First-principles data

We ran DFT (r2SCAN) on Ti4MnCo3 (P4/mmm) and found that its interband ε2 (3 eV) is 28 and its interband ε2 (5 eV) is 9.8.

When La2Mg2Al15 (R-3m) is calculated with DFT (r2SCAN), the interband ε2 (0.5 eV) is 185, the interband ε2 (0.75 eV) is 112, the interband ε2 (1 eV) is 69, the interband ε2 (1.25 eV) is 59, the interband ε2 (1.5 eV) is 48 and the interband ε2 (2 eV) is 29.

We ran DFT (r2SCAN) on SnAu10Ba (Pmmm) and found that its interband ε2 (3 eV) is 9.4 and its interband ε2 (5 eV) is 5.3.

When Pd3SrO4 (Pm-3n) is calculated with DFT (r2SCAN), the interband ε2 (3 eV) is 8.0 and the interband ε2 (5 eV) is 5.3.

When GaIr5Nb4 (Pmmm) is calculated with DFT (r2SCAN), the interband ε2 (3 eV) is 23 and the interband ε2 (5 eV) is 14.

When AuSb (Fm-3m) is calculated with DFT (r2SCAN), the interband ε2 (3 eV) is 7.0 and the interband ε2 (5 eV) is 3.3.

When Ga3AuSr (Cmcm) is calculated with DFT (r2SCAN), the interband ε2 (3 eV) is 13 and the interband ε2 (5 eV) is 5.5.

We ran DFT (r2SCAN) on ScMnGa (Imma) and found that its interband ε2 (3 eV) is 11 and its interband ε2 (5 eV) is 11.